scandium aluminum fluoride (Sc$_2$AlF$_9$) [P-3m1]
functional: r2SCAN
bulk modulus: 109 GPa

CrK$_5$O$_4$F$_2$ [Amm2]
functional: r²SCAN+U
magnetic moment: 0.08 μB per atom

molybdenum palladium phosphide (MoPdP$_2$) [P6$_3$/mmc]
functional: r2SCAN
nearest neighbours (Mo–P): 2.45 Å
nearest neighbours (Pd–P): 2.49 Å

nickel iron telluride (Ni$_2$FeTe$_3$) [P2$_1$/m]
functional: r²SCAN+rVV10
log moment slope with log volume: 0.50
hydrostatic bulk modulus: 35.0 GPa

calcium tantalum platinum germanide (Ca$_2$TaPt$_4$Ge$_3$) [P-4m2]
functional: r2SCAN
states at the Fermi level: 0.64 per eV per atom

SrCoO3 [P63/mmc]
functional: HSE06
theoretical least direct gap: 2.61 eV

indium aluminum selenide (InAlSe$_3$) [Cmc2$_1$]
functional: r²SCAN+rVV10
hole density of states mass: 3.3 m_e
effective density of valence states at 300 K: 1.5e+20 per cm³
distance to the next valence band: 0.03 eV

MnBPO$_6$H$_2$ [P3$_2$21]
functional: HSE06
theoretical least direct gap: 6.02 eV